First-principles data

ωB97M-V//r²SCAN+rVV10 predicts that the etch step (*O)SiF3 + HF(g) → *OH + SiF4(g) (HF breaking the last Si-O back bond; once the site has reacted with 2 HF) on amorphous SiO2 with 4.1 OH per nm² (at a site where one Si atom starts bonded to F at 1.56, F at 1.57, F at 1.57, O at 1.60 Å, 1.45 nm² cell) (remark: r2SCAN+rVV10 missed its lab check on barriers; a lower path may exist; one patch of a glass that a learned potential made; one site of one small amorphous model; the surface is metastable, as it has a lower form) has an activation barrier (from the adsorbed state) of 1.42 eV. r²SCAN+rVV10 predicts that the reaction O-H* + O-Zr(NMe2)3* → (O)2Zr(NMe2)2* + HNMe2 (later ligand exchange; following O-H* + Zr(NMe2)4 → O-Zr(NMe2)3* + HNMe2; the grafted Zr is bonded to two O and one OH of the surface) on hydroxylated monoclinic HfO2(001) surface bearing 7.6 bridging OH per nm² (computational cell spanning 1.06 nm^2) has a highest occupied level of the slab (after the step, with any gaseous product gone, relative to vacuum) of -5.10 eV, a lowest unoccupied level of the slab (after the step, with any gaseous product gone, relative to vacuum) of -1.59 eV and a change in the cell's outward dipole (after the step, with any gaseous product gone, from the surface before the step) of 0.13 e Å. DFT-LDA predicts that a bilayer of ZrSSe (S-Zr-Se from the bottom) on GaSe in AbbA AbC stacking (stacking notation starts at the bottom, capitals mark anions, common in-plane lattice imposed on the layers) (remark: not checked against measurements) has an energy relative to AbbA BcA stacking of 60.88 meV per unit cell, an interlayer spacing between the facing atomic planes of 3.517 Å and an electrostatic potential step (vacuum above minus below) of -318.0 mV. PBE0-D3(BJ) on r²SCAN+rVV10 geometries gives the reaction Si-O + CH3OH → Si-OCH3 + H-O of one molecule with one Si-O bond in BPSG with an atomic ratio B:P:Si = 3:2:14 (modeled as Si28B6P4O75) (scission of a representative 1.62 Å bond, with 4 O around the attacked silicon and 2 Si subtending 143° at the leaving oxygen) (remark: not checked against measurements; the glass is a bond-switching model) an energy of the molecule beside the bond before it reacts (relative to the free gas and the empty glass) of 0.13 eV. r²SCAN on HSE06 geometries predicts that Nb on Zr's site in monoclinic ZrO2 in P21/c (charge -1, spin 1, about C1 symmetry, nucleus: Zr with 7 O at 2.07 to 2.26 Å, 3.43 Å from the atom with the most spin) (remark: hardly checked against measurements for such a metal; the isotropic part lacks core polarization; in a test radical the isotropic part was over 25% off the all-electron value) has an axial ⁹¹Zr hyperfine coupling b (A∥ = a + 2b) of 0.21 MHz. HSE06-D3(BJ)//r²SCAN+rVV10 gives the etch step (*C)2CH2 → the surface without it + CH2(g) (CH2 leaving; once the site has reacted with 1 H2) on H-terminated diamond(111) with a single H on every uppermost C atom (lateral cell size: 0.88 nm²) (remark: its k-points omit Γ, so the gap may be too wide) a calculated gap of the thin slab with its surface states (before the step) of 3.72 eV, a highest occupied level of the slab (before the step, relative to vacuum) of -4.38 eV, a lowest unoccupied level of the slab (before the step, relative to vacuum) of -0.66 eV, a calculated gap of the thin slab with its surface states (at the transition state) of 2.04 eV, a calculated gap of the thin slab with its surface states (after the step, with any gaseous product gone) of 2.74 eV and a highest occupied level of the slab (after the step, with any gaseous product gone, relative to vacuum) of -3.66 eV. BEEF-vdW on rescaled rev-vdW-DF2 geometries predicts that a single Pd_Al defect 2.3 Å beneath the Al-terminated (001) surface of θ-CuAl2 (remark: the same calculation in rev-vdW-DF2 missed its lab check on pure metals) has a substitution energy (Pd taken from solid Pd, Al returned to solid Al) of -0.80 eV and a segregation energy (from the like site 4.7 Å deep, negative if this site is favored) of 0.01 eV. HSE06 hybrid DFT predicts that a zinc substitutional on bismuth in Aurivillius-phase SBT in Cmc21, #36 (using elemental reference phases for the atomic chemical potentials) (remark: not checked against measurements) has a formation energy with Fermi level in mid gap of 0.69 eV, a most stable charge with Fermi level in mid gap of -1 e, a formation energy with Fermi level at valence band top (charge +2) of -0.76 eV and a formation energy with Fermi level at valence band top (charge -1) of 2.56 eV.